Calculated properties

According to r2SCAN, Hf<sub>2</sub>TiIn<sub>3</sub> (space group Cmmm) has a stiffness matrix element C<sub>44</sub> of 81.8 GPa, a stiffness matrix element C<sub>55</sub> of 82.3 GPa and a stiffness matrix element C<sub>66</sub> of 69.3 GPa.
According to r2SCAN, TaRh5Al4 (space group P4/mmm) has a stiffness matrix element C<sub>11</sub> of 401 GPa, a stiffness matrix element C<sub>12</sub> of 128 GPa, a stiffness matrix element C<sub>13</sub> of 150 GPa, a stiffness matrix element C<sub>33</sub> of 376 GPa, a stiffness matrix element C<sub>44</sub> of 130 GPa and a stiffness matrix element C<sub>66</sub> of 110 GPa.